First-principles data

Calculations on the (100) surface plane of Cl4HNa5 [No. 139] (3.9 Å slab) with WC yield an ionization energy of 5.14 eV. Calculations on the (100) surface plane of Cs2PtH4 (cesium platinum hydride) [No. 136] (9.1 Å slab) with DFT-HSE06 yield an ionization energy of 4.92 eV.